Computed values

compound & space group & functional & width of the hyperbolic range of photon energy [eV] & chroma C* & lightness L* & redness a* & yellowness b* & least plasma energy over polarisations [eV] \\
\hline
CaSn & P4/mmm & r2SCAN & 0.28 & 19 & 79 & 6 & 18 & 2.85 \\
GaLi3 & P6_3/mmc & r2SCAN & 0.00 & 1 & 91 & -1 & 1 & 5.50 \\
Mg2Pt3CuBi3 & P3m1 & r2SCAN+rVV10 & 0.00 & 8 & 68 & 7 & -4 & 4.16 \\
TlAg4Te4 & C2/m & r2SCAN+rVV10 & 1.82 & 12 & 70 & 6 & 10 & 0.49 \\